compound; space group; case; method; result
Mg4ZnO5; I4/m; (110) surface, 14.2 Å film; PBEsol; "nearest-neighbor distance averaged over all atoms 2.042 angstrom; slab thickness d between the centres of the outermost atoms 13.35 angstrom; minimum atomic pair distance r_min 1.941 angstrom"
Nb2CN; Pmmn; (010) surface, 8.8 Å film; PBEsol; "nearest-neighbor distance averaged over all atoms 2.131 angstrom; slab thickness d between the centres of the outermost atoms 6.885 angstrom; minimum atomic pair distance r_min 2.042 angstrom"
thallium(I) iodide (TlI); -; (110) thin film, about 15 Å thick, with Rb for the outermost Tl; PBEsol; "nearest-neighbor distance averaged over all atoms 3.577 angstrom; vertical distance between the top and bottom atoms 11.96 angstrom; distance from a substituted site to the nearest host atom in the film 3.584 angstrom"
gallium phosphide (GaP); -; (110) surface, 13.5 Å film; PBEsol; "nearest-neighbor distance averaged over all atoms 2.339 angstrom; slab thickness d between the centres of the outermost atoms 11.96 angstrom; minimum atomic pair distance r_min 2.318 angstrom"
Ni2MnGa; I4/mmm; (100) surface, 3.8 Å film; PBE; "nearest-neighbor distance averaged over all atoms 2.443 angstrom; slab thickness d between the centres of the outermost atoms 2.299 angstrom; minimum atomic pair distance r_min 2.440 angstrom"
LaMnSi2; Cmcm; (001) surface, 8.0 Å film; PBEsol; "nearest-neighbor distance averaged over all atoms 2.513 angstrom; slab thickness d between the centres of the outermost atoms 6.230 angstrom; minimum atomic pair distance r_min 2.305 angstrom"
wurtzite cadmium selenide; P6_3mc; (10-10) surface, 3.7 Å film; PBEsol; "nearest-neighbor distance averaged over all atoms 2.568 angstrom; slab thickness d between the centres of the outermost atoms 1.907 angstrom; minimum atomic pair distance r_min 2.568 angstrom"
molybdenum mononitride (MoN); P6_3/mmc; (10-10) surface, 4.9 Å film; PBE; "nearest-neighbor distance averaged over all atoms 2.076 angstrom; slab thickness d between the centres of the outermost atoms 3.872 angstrom; minimum atomic pair distance r_min 2.061 angstrom"
ordered AlP0.8As0.2; Imm2; (100) surface, 5.8 Å film; r²SCAN; "nearest-neighbor distance averaged over all atoms 2.343 angstrom; slab thickness d between the centres of the outermost atoms 4.435 angstrom; minimum atomic pair distance r_min 2.312 angstrom"
MnCo3; P4/mmm; (110) surface, 5.9 Å film; PBEsol; "nearest-neighbor distance averaged over all atoms 2.361 angstrom; slab thickness d between the centres of the outermost atoms 4.178 angstrom; minimum atomic pair distance r_min 2.321 angstrom"
LiAg; -; (110) thin film, about 11 Å thick, with Mn for the outermost Li; PBE; "nearest-neighbor distance averaged over all atoms 2.736 angstrom; vertical distance between the top and bottom atoms 9.058 angstrom; distance from a substituted site to the nearest host atom in the film 2.749 angstrom"
VNbO4; I-4m2; (100) surface, 5.8 Å film; PBEsol; "nearest-neighbor distance averaged over all atoms 1.882 angstrom; slab thickness d between the centres of the outermost atoms 4.869 angstrom; minimum atomic pair distance r_min 1.751 angstrom"
L12 Ag3Au; -; (111) surface, 7.0 Å film; PBEsol; "nearest-neighbor distance averaged over all atoms 2.858 angstrom; slab thickness d between the centres of the outermost atoms 4.677 angstrom; minimum atomic pair distance r_min 2.851 angstrom"
rock-salt lanthanum monoselenide; -; (110) surface, 8.5 Å film; PBEsol; "nearest-neighbor distance averaged over all atoms 2.951 angstrom; slab thickness d between the centres of the outermost atoms 6.530 angstrom; minimum atomic pair distance r_min 2.884 angstrom"
In3NPAs; P3m1; (11-20) surface, 6.0 Å film; r²SCAN; "nearest-neighbor distance averaged over all atoms 2.345 angstrom; slab thickness d between the centres of the outermost atoms 4.907 angstrom; minimum atomic pair distance r_min 2.078 angstrom"
MnIrSi; Pnma; (010) surface, 5.8 Å film; PBE; "nearest-neighbor distance averaged over all atoms 2.432 angstrom; slab thickness d between the centres of the outermost atoms 4.114 angstrom; minimum atomic pair distance r_min 2.343 angstrom"
Al3P2As; Imm2; (100) surface, 5.9 Å film; PBEsol; "nearest-neighbor distance averaged over all atoms 2.363 angstrom; slab thickness d between the centres of the outermost atoms 4.462 angstrom; minimum atomic pair distance r_min 2.328 angstrom"
MgBi; -; (11-20) thin film, about 9 Å thick, with Pb for the outermost Mg; PBEsol; "nearest-neighbor distance averaged over all atoms 3.138 angstrom; vertical distance between the top and bottom atoms 8.207 angstrom; distance from a substituted site to the nearest host atom in the film 3.218 angstrom"
A-type scandia; -; (0001) surface, 5.5 Å film; PBEsol; "nearest-neighbor distance averaged over all atoms 2.110 angstrom; slab thickness d between the centres of the outermost atoms 4.056 angstrom; minimum atomic pair distance r_min 2.043 angstrom"
w-BN; P63mc; (11-20) surface, 10.2 Å film; PBE; "nearest-neighbor distance averaged over all atoms 1.516 angstrom; slab thickness d between the centres of the outermost atoms 8.855 angstrom; minimum atomic pair distance r_min 1.418 angstrom"
SnZnSe2; R3m; 2D form, 2 layers; PBE+D3(BJ); "nearest-neighbor distance averaged over all atoms 2.562 angstrom; vertical distance between the top and bottom atoms 12.74 angstrom; mean interlayer distance 7.863 angstrom"
Th2CeO6; Immm; (001) surface, 5.8 Å film; r²SCAN; "nearest-neighbor distance averaged over all atoms 2.326 angstrom; slab thickness d between the centres of the outermost atoms 3.728 angstrom; minimum atomic pair distance r_min 2.280 angstrom"
hcp Re; P63/mmc; (10-11) surface, 10.5 Å film; PBEsol; "nearest-neighbor distance averaged over all atoms 2.649 angstrom; slab thickness d between the centres of the outermost atoms 8.599 angstrom; minimum atomic pair distance r_min 2.585 angstrom"
TiTaSi4; Amm2; (010) surface, 5.3 Å film; r²SCAN; "nearest-neighbor distance averaged over all atoms 2.477 angstrom; slab thickness d between the centres of the outermost atoms 3.794 angstrom; minimum atomic pair distance r_min 2.347 angstrom"
Mo2S3Se; Cm; sheet, 1 layer; PBE+D3(BJ); "nearest-neighbor distance averaged over all atoms 2.421 angstrom; vertical distance between the top and bottom atoms 3.292 angstrom; a 3.184 angstrom; lattice constant b 5.508 angstrom"
TiNbGe4; F222; (110) surface, 8.7 Å film; PBE; "nearest-neighbor distance averaged over all atoms 2.608 angstrom; slab thickness d between the centres of the outermost atoms 7.889 angstrom; minimum atomic pair distance r_min 2.554 angstrom"
rock-salt sodium bromide; Fm-3m; (001) surface, 11.9 Å film; PBEsol; "nearest-neighbor distance averaged over all atoms 2.933 angstrom; slab thickness d between the centres of the outermost atoms 9.012 angstrom; minimum atomic pair distance r_min 2.906 angstrom"
TaWMoP3; P3m1; (11-20) surface, 4.8 Å film; PBEsol; "nearest-neighbor distance averaged over all atoms 2.419 angstrom; slab thickness d between the centres of the outermost atoms 3.725 angstrom; minimum atomic pair distance r_min 2.331 angstrom"
TiW; Cmmm; (010) surface, 11.3 Å film; PBEsol; "nearest-neighbor distance averaged over all atoms 2.679 angstrom; slab thickness d between the centres of the outermost atoms 9.075 angstrom; minimum atomic pair distance r_min 2.624 angstrom"
copper (Cu); -; (001) thin film, about 11 Å thick, with Pd for the outermost Cu; PBE; "nearest-neighbor distance averaged over all atoms 2.568 angstrom; vertical distance between the top and bottom atoms 9.308 angstrom; distance from a substituted site to the nearest host atom in the film 2.665 angstrom"
GaB2N3; Imm2; (100) surface, 8.2 Å film; r²SCAN; "nearest-neighbor distance averaged over all atoms 1.587 angstrom; slab thickness d between the centres of the outermost atoms 6.962 angstrom; minimum atomic pair distance r_min 1.458 angstrom"
TiSiGe; F222; (110) surface, 6.3 Å film; PBEsol; "nearest-neighbor distance averaged over all atoms 2.454 angstrom; slab thickness d between the centres of the outermost atoms 5.919 angstrom; minimum atomic pair distance r_min 2.406 angstrom"